Computed values

According to DFT-PBEsol, SrPd2SnP [I4mm] has a mean density of states in a window of roughly ±0.2 eV centred on EF of 0.448 states/eV per atom.
According to GAM, tetragonal CrMnPd6 [#123] (on the lattice of CrMnNi6) has a mean density of states in a window of roughly ±0.2 eV centred on EF of 0.913 states/eV per atom, a spin polarization P close to the Fermi level of 47.95 % and a largest single-site spin moment (m_max) of 3.532 Bohr magnetons.
According to DFT-HSE06, NaEuAg2Cu2Ge4 [C222] has a mean density of states in a window of roughly ±0.2 eV centred on EF of 0.326 states/eV per atom and a largest single-site spin moment (m_max) of 6.907 Bohr magnetons.
According to SG4, orthorhombic MoP2 (molybdenum diphosphide) [#36] has a mean density of states in a window of roughly ±0.2 eV centred on EF of 0.166 states/eV per atom.
According to HSE03, tetragonal TiZnMg2 [#123] has a mean density of states in a window of roughly ±0.2 eV centred on EF of 0.591 states/eV per atom and an average electron speed at the Fermi level of 4.344 10⁵ m/s.
At the DFT-r2SCAN level, InGa4P2N2Sb [Cm] (at 5 GPa) shows a mean density of states in a window of roughly ±0.2 eV centred on EF of 0.102 states/eV per atom.
At the MS-PBEl level, monoclinic HfTiMo2N2 [#6] (+2.25% shear strain between [001] and [010]) shows a mean density of states in a window of roughly ±0.2 eV centred on EF of 0.432 states/eV per atom, a strain energy of 3.223 meV atom⁻¹ and a shear stress τ of 3.598 GPa.
At the rVV10 level, Co5CuAl4 [P4/mmm] (at 5 GPa) shows a mean density of states in a window of roughly ±0.2 eV centred on EF of 0.674 states/eV per atom, a spin polarization P close to the Fermi level of -31.92 % and a largest single-site spin moment (m_max) of 0.358 Bohr magnetons.
At the MS2 level, fcc Ir [Fm-3m] (+3% biaxial strain in the (110) plane, other dimensions held) shows a mean density of states in a window of roughly ±0.2 eV centred on EF of 0.978 states/eV per atom, an average electron speed at the Fermi level of 7.374 10⁵ m/s, a strain energy of 69.21 meV atom⁻¹ and a mean biaxial stress (tension positive) of 24.59 GPa.
According to DFT-HSE06, Ti2Ni4ZnAl [P-3m1] (-3.6% uniaxial strain along [1-100]) has a mean density of states in a window of roughly ±0.2 eV centred on EF of 0.575 states/eV per atom, a strain energy of 7.922 meV atom⁻¹ and a longitudinal stress in uniaxial tension (+) or compression (−) of -6.025 GPa.
According to DFT-r2SCAN, orthorhombic Ta2Pt3 [#71] has a mean density of states in a window of roughly ±0.2 eV centred on EF of 0.505 states/eV per atom.
According to DFT-PBEsol, tetragonal LuInSn2 [#129] (+1.5% shear strain between [110] and [001]) has a mean density of states in a window of roughly ±0.2 eV centred on EF of 0.420 states/eV per atom, a strain energy of 0.401 meV atom⁻¹ and a shear stress τ of 0.322 GPa.
According to DFT-r2SCAN, tetragonal Ba2BiVN4 [#99] has a mean density of states in a window of roughly ±0.2 eV centred on EF of 0.156 states/eV per atom.
According to DFT-r2SCAN, Bi-IV [Cmce] (+3% uniaxial strain along [001]) (remark: doubtful) has a mean density of states in a window of roughly ±0.2 eV centred on EF of 0.559 states/eV per atom.
At the DFT-r2SCAN level, cubic KRuO3 [#221] shows a mean density of states in a window of roughly ±0.2 eV centred on EF of 0.735 states/eV per atom, a G_Hill of 107.8 GPa, a polycrystalline Young's modulus (Hill) of 272.6 GPa, a single-crystal elastic constant C11 of 343.6 GPa, a single-crystal elastic constant C12 of 117.5 GPa and a single-crystal elastic constant C44 of 104.5 GPa.
According to DFT-HSE06, tetragonal BaAg2AlSe4 [#121] has a mean density of states in a window of roughly ±0.2 eV centred on EF of 0.324 states/eV per atom.